Computed values

1. ScSi (Cmcm, orthorhombic), vacancies created by randomly removing Si atoms, 6.2 per 100 lattice sites, or 12% of the Si sites, begun with parallel moments: GGA-PBEsol (remark: from only two cells; relaxed without spin) d$_{min}$(Si–Si) 2.38 Å, minimum interatomic distance r$_{min}$ for Si-Sc pairs 2.67 Å, d$_{min}$(Sc–Sc) 3.22 Å